Computed values

| Crystal | Space group | Case | Functional | Remark | Result |
|---|---|---|---|---|---|
| Ba6AgIn | P-6m2 | at 1.5 GPa | PBE+SOC | - | density of states within about 0.2 eV of the Fermi energy 1.351 states/eV per atom |
| CV2 | P-3m1 | +0.75% biaxial strain in the (0001) plane | r²SCAN | - | density of states within about 0.2 eV of the Fermi energy 0.422 states/eV per atom; Fermi-surface average of v_F 2.321 10⁵ m/s; strain energy 2.159 meV per atom; average in-plane stress (tensile positive) 4.158 GPa |
| antiperovskite Sc3InB | Pm-3m | - | PW91 | - | density of states within about 0.2 eV of the Fermi energy 0.942 states/eV per atom |
| AuSn2 | Fm-3m | on the lattice of AuIn2 | GGA-PBEsol | - | density of states within about 0.2 eV of the Fermi energy 0.498 states/eV per atom; Fermi-surface average of v_F 9.919 10⁵ m/s; second-order elastic constant C11 137.3 GPa; second-order elastic constant C12 91.87 GPa; second-order elastic constant C44 -4.87 GPa |
| B2 MgTl | Pm-3m | -0.75% biaxial strain in the (001) plane | AM05+SOC | - | density of states within about 0.2 eV of the Fermi energy 0.368 states/eV per atom; Fermi-surface average of v_F 12.22 10⁵ m/s |
| Nb3Ge | Pm-3m | - | r²SCAN | - | density of states within about 0.2 eV of the Fermi energy 0.856 states/eV per atom |
| TaTeSe | - | sheet, on the lattice of MoTeSe | DFT-LDA | - | density of states within about 0.2 eV of the Fermi energy 0.998 states/eV per atom |
| WSiC2 | P6_3mc | uniaxial strain ∥ [0001]: -3% | LAK | - | density of states within about 0.2 eV of the Fermi energy 0.426 states/eV per atom |
| Y2PTe2S | P-3m1 | - | r²SCAN | - | density of states within about 0.2 eV of the Fermi energy 0.911 states/eV per atom |
| GaAuLi2 | F-43m | under 5 GPa pressure | DFT-LDA | - | density of states within about 0.2 eV of the Fermi energy 0.271 states/eV per atom; Fermi-surface average of v_F 11.00 10⁵ m/s |
| rhombohedral Sb | - | biaxially strained by -2.25% in the (10-10) plane, cell otherwise fixed | GGA-PBEsol | doubtful: the k-mesh, or the interpolation on it, may be too coarse | density of states within about 0.2 eV of the Fermi energy 0.113 states/eV per atom |
| Al2Y | Fd-3m | - | r²SCAN | - | density of states within about 0.2 eV of the Fermi energy 0.578 states/eV per atom |
| Al2Ta3C3Si2 | R3m | (10-10)-plane biaxial strain: +0.75% | DFT-LDA | - | density of states within about 0.2 eV of the Fermi energy 0.231 states/eV per atom |
| Se | C2/m | - | SCAN | doubtful: the k-mesh, or the interpolation on it, may be too coarse | density of states within about 0.2 eV of the Fermi energy 0.135 states/eV per atom |
| ReHfS2Se2 | P-6m2 | - | GGA-PBE | - | density of states within about 0.2 eV of the Fermi energy 0.410 states/eV per atom |
| Pt6FeMn | P4/mmm | (100)-plane biaxial strain: -0.8% | SCAN | - | density of states within about 0.2 eV of the Fermi energy 0.581 states/eV per atom; spin polarization P close to the Fermi level 8.20 %; largest single-site spin moment (m_max) 4.050 Bohr magnetons |